Calculated properties

[r2SCAN+rVV10//rev-vdW-DF2] AlH2* dissociation to AlH* + H* on the (110) face of the γ phase of TiAl, Al-terminated (remark: this method puts whole depositions too far uphill; the slab's lower magnetic state isn't used): reaction energy for separately adsorbed reactants and products = -0.61 eV
[r2SCAN+rVV10] amorphous SiO2 with a surface OH density of 4.1 nm⁻², band of the rock of CH3 bonded to C (mixed with the C-C stretch of CH3 bonded to C; rock of CH3 bonded to N; the lower in wavenumber of 2 such; 2 modes per cell) at the reacting site after the step O-H* + O-Hf(NEtMe)3* → (O)2Hf(NEtMe)2* + HNEtMe (earlier: Hf(NEtMe)4 binds at O-H and loses NEtMe as HNEtMe), cell area 1.5 nm² (remark: not checked against measurements; one small patch, and a learned potential made the glass; the product may have lower forms): infrared intensity per cell for polarization perpendicular to the surface = 43 km/mol
[hybrid DFT (HSE06)] monoclinic (P21/c) ZrO2 with Sr on 6.25% of the cation sites and compensating vacancies on 3.12% of the O sites, with the dopants filling adjacent cation planes in turn, normal to the polar phase's c axis, stress-free, Zr30Sr2O62 cell (remark: not checked against measurements): shortest cell edge in the pseudocubic setting = 5.190 Å, intermediate pseudocubic lattice parameter = 5.215 Å, longest pseudocubic lattice constant = 5.327 Å
[r2SCAN with HSE06 band edges] 3C-SiC in #216, Cr_{C} center, under the most favourable growth conditions for the dopant, Δμ_Cr = -0.15 eV and Δμ_C = -0.27 eV relative to the elemental phases (remark: the defect may not keep this charge in a larger cell; an unsure finite-size correction; not checked against measurements): E_f(q = +4, E_F = E_VBM) = 3.56 eV
[DFT-PBEsol] BaAg2As2 in #139, structure optimized with r2SCAN: specific Sharvin conductance, (001) plane = 0.362 ×10¹⁵ S/m², specific Sharvin conductance, (100) plane = 0.210 ×10¹⁵ S/m², specific Sharvin conductance, (110) plane = 0.221 ×10¹⁵ S/m², specific Sharvin conductance, (101) plane = 0.236 ×10¹⁵ S/m², specific Sharvin conductance, (111) plane = 0.232 ×10¹⁵ S/m²
[transition-state theory on optB88-vdW//r2SCAN+rVV10] clean Ru(0001), bis(diethylamino)silane adsorbed on a full inhibitor layer of aniline (bound by aniline → C6H6N* + ½ H2; 1.9 per nm²), 1.57 nm² supercell (remark: not checked against measurements; with estimated vibrations): Arrhenius E_des for intact molecular desorption at 250 °C = 1.98 eV, base-10 logarithm of the rate constant for desorption of the intact molecule in s⁻¹ at 150 °C = -3.1, base-10 logarithm of the rate constant for desorption of the intact molecule in s⁻¹ at 250 °C = 1.5, base-10 logarithm of the rate constant for desorption of the intact molecule in s⁻¹ at 350 °C = 4.5
[RPBE on rescaled r2SCAN geometries] Al in #225, suspended (111)-oriented film, 1.15 nm in thickness,, 5 atomic planes, ordered array of 7.3 O adatoms per nm² on the upper surface (remark: not checked against measurements): E_ads per O atom (vs. ½ O2, negative = exothermic, ZPE excluded) = -4.17 eV
[r2SCAN+rVV10//rev-vdW-DF2] Ti(HN(CH3)2)N adsorbed on N/Ti-terminated TiN(100) (remark: the same calculation in rev-vdW-DF2 missed its lab check): E_form using solid Ti and CH4, NH3 and H2 gases as references = 1.72 eV
[DFT (r2SCAN)] amorphous ternary oxide containing indium and zinc in a mole ratio of 1 to 5, Zn atom (bonded to 5 O; 3.98 Å from the defect) at an O vacancy holding one H (charge +1; as H on metal; the missing O was bonded to 1 In and 4 Zn; nearest metals Zn at 1.8 Å, Zn at 2.2 Å, In at 2.2 Å, Zn at 2.6 Å and Zn at 2.7 Å) (remark: such values missed their lab check; a learned potential made the glass): ⁶⁷Zn quadrupolar coupling constant C_Q = 11.5 MHz, quadrupolar asymmetry parameter η_Q = 0.65
[r2SCAN+rVV10] tetragonal (P42/nmc) ZrO2 with Cd on 9.38% of the cation sites and compensating vacancies on 4.69% of the O sites, stress-free, one quasi-random Zr29Cd3O61 cell (remark: not checked against measurements; the tetragonal cell is distorted, and is tetragonal only on average): isotropic aggregate bulk modulus, (K_V + K_R)/2 = 205 GPa, G_H = 67 GPa
[DFT-PBEsol] polar orthorhombic (Pca21) ZrO2 with Ge on 9.38% of the cation sites, stress-free, one quasi-random Zr29Ge3O64 cell, uniform polarization reversal with oxygen crossing the cation planes, through Pbcm (remark: not checked against measurements; the polar phase is strongly distorted): barrier height for polarization switching = 158.2 meV per formula unit, ΔE between final and initial polarization states, E_final − E_initial, with dopants kept on their original sites = -0.6 meV per formula unit, ferroelectric polarization P_s along c, half of the total reversal 2P_s = 81.7 μC/cm²
[HSE06+rVV10 on r2SCAN+rVV10 geometries] lone chromium atom on a free-standing one-layer 1T-PtS2 membrane with one missing S atom in the top face (remark: the same calculation in r2SCAN+rVV10 missed its lab check; a lower state that displaces an atom of the sheet isn't counted): E_sheet + E_free atom − E_sheet+atom at the most stable site = 3.23 eV, most favorable site energy, adatom on the perfect sheet as reference = -1.56 eV
[PBEsol on rescaled r2SCAN geometries] MoSi2 in #139, suspended (110)-oriented film, 1.36 nm in thickness,, conduction along [1-10] at 300 K, 6 atomic planes thick (remark: not checked against measurements): ballistic conductance per unit width for a Fermi level shift of -0.2 eV = 5.20 G₀/nm, ballistic conductance per unit width for a Fermi level shift of -0.1 eV = 4.55 G₀/nm, ballistic conductance per unit width for a Fermi level shift of +0.1 eV = 8.19 G₀/nm, ballistic conductance per unit width for a Fermi level shift of +0.2 eV = 8.99 G₀/nm
[HSE06-D3(BJ)//r2SCAN+rVV10] fivefold-coordinated site on ScF3(100), reaction Sc(Me2amd)2* + F* + H(Me2amd)(g) → Sc(Me2amd)3* + HF(g) (Me2amd = N,N'-dimethylacetamidinate) at a top Sc atom (originally bonded to 5 F), 1.62 nm² surface cell (remark: not checked against measurements; a state may be metastable; crowded by its periodic images; includes a rearrangement of the surface): ligand-uptake reaction energy = 1.17 eV
[PBE0-D3(BJ)//ωB97X-D3(BJ)] gas-phase dissociative ionization e⁻ + APTES → CH3CH2OSi(CH2CH2)(OCH2CH3)2⁺ + CH2NH2 + 2 e⁻, parent molecule: (3-aminopropyl)triethoxysilane (remark: not checked against measurements): thermochemical reaction threshold ΔE(0 K) = 9.64 eV
[ωB97M-V//ωB97X-D3(BJ)] gas-phase reaction Hf(N(CH3)2)3Cp + HOSiH2OSiH2OH → Hf(OSiH2OSiH2OH)(N(CH3)2)3 + CpH, second reactant: a molecular model of a pair of neighbouring silanols; surface modeled: silica (remark: not checked against measurements; the new group bends back onto the metal, which a surface may not allow; a species has a lower, rearranged form): enthalpy of reaction at 298 K = -39.5 kJ mol⁻¹, Δ_rG(100 °C, 1 bar) = -33.2 kJ mol⁻¹, Δ_rG(200 °C, 1 bar) = -30.8 kJ mol⁻¹, Δ_rG(300 °C, 1 bar) = -28.2 kJ mol⁻¹, Δ_rG(400 °C, 1 bar) = -25.4 kJ mol⁻¹
[DFT (r2SCAN)] excess oxygen atom in a-Ta50N32O18, saddle point that sets the percolation threshold energy in one cell, nearby Ta at 1.99, 2.02 and 2.08 Å, not ZPE-corrected (remark: not checked against measurements; exchange with the host's own atoms wasn't searched, and may be easier; for H in metallic glasses such barriers are mostly above the measured ones; a learned potential made the glass): per-atom activation energy of the permeation coefficient with spin-triplet O2 gas as the reference = -1.45 eV, diffusion activation energy E_D = 2.96 eV
[LAK on r2SCAN geometries] amorphous In2O3, O atom (neighbours In at 2.05 Å (which has 4 O), In at 2.12 Å (6 O), In at 2.20 Å (5 O); 2.12 Å from the defect) at an O vacancy (charge +2; the missing O was bonded to 4 In; nearest metals In at 2.2 Å, In at 2.5 Å, In at 2.9 Å, In at 3.0 Å and In at 3.6 Å) (remark: such values missed their lab check; a learned potential made the glass): ¹⁷O quadrupole coupling constant (C_Q) = -2.31 MHz, quadrupolar asymmetry parameter η_Q = 0.47
[PBEsol on rescaled r2SCAN geometries] WSi2 in #139, suspended (101)-oriented film, 1.78 nm in thickness,, 18 atomic layers thick, terminated on each side by Si 0.99 Å above the next W plane before relaxation, current in the [010] direction at 300 K (remark: not checked against measurements): G_ball/W = 9.07 G₀/nm, ballistic conductance per unit cross-sectional area = 0.394 ×10¹⁵ S/m², ballistic conductance per area normalized to the bulk value = 2.91, conductivity normalised by its bulk value at the same constant τ = 1.60
[DFT (r2SCAN)] zinc blende AlAs, Ta_{Al} center, neutral defect with 2 unpaired electrons: interatomic separation r(Ta-As) for the 4 As atoms closest to Ta = 2.53 Å, Ta–As stretching force constant for the 4 nearest As neighbors = 8.7 eV/Å²
[transition-state theory on r2SCAN+rVV10] clean W(110), tetrakis(dimethylamido)hafnium adsorbed on a full inhibitor layer of hexafluoroacetylacetone (enol) (bound by Hhfac → C5HO2F6* + ½ H2; 2.0 per nm²), 1.48 nm² supercell (remark: not checked against measurements; with estimated vibrations): Arrhenius E_des for intact molecular desorption at 250 °C = 0.97 eV, log10 A (s⁻¹), molecular desorption, 250 °C = 19.1, base-10 logarithm of the rate constant for desorption of the intact molecule in s⁻¹ at 150 °C = 7.6, base-10 logarithm of the rate constant for desorption of the intact molecule in s⁻¹ at 250 °C = 9.8, base-10 logarithm of the rate constant for desorption of the intact molecule in s⁻¹ at 350 °C = 11.3
[ωB97X-D3(BJ)] gaseous RuH(CO)4, name: tetracarbonylhydridoruthenium: Hirshfeld charge on Ru = 0.21 e, Hirshfeld charge on H = -0.09 e, minimum Hirshfeld charge on a single CO ligand = -0.04 e, highest q_Hirshfeld among the carbonyl ligands = -0.03 e, Ru Hirshfeld spin population = 0.59, H Hirshfeld spin population = 0.01
[HSE06 on r2SCAN geometries] amorphous InGaZnO4, O atom (neighbours Ga at 1.85 Å (which has 4 O), Ga at 1.89 Å (4 O), In at 2.03 Å (4 O); 2.65 Å from the defect) at an O vacancy (charge +1; the missing O was bonded to 1 In and 2 Ga; nearest metals Ga at 2.2 Å, In at 2.3 Å, Ga at 2.9 Å, In at 2.9 Å and Zn at 3.6 Å) (remark: not checked against measurements; a learned potential made the glass; this form is never the stable one in HSE06): oxygen-17 isotropic hyperfine coupling (HFC) = -86.0 MHz, oxygen-17 principal hyperfine parameter A of smallest magnitude = -76.0 MHz, ¹⁷O HFC tensor principal value of intermediate magnitude = -76.0 MHz, largest-magnitude ¹⁷O A-tensor principal component = -107 MHz
[rev-vdW-DF2] the reaction H2* → 2 H* on Al-terminated θ-CuAl2(001) precovered with 15.7 Al per nm², 1.46 nm² cell (remark: not checked against measurements; a stray imaginary mode, so a lower structure may lie near): reaction energy for separately adsorbed reactants and products = -0.11 eV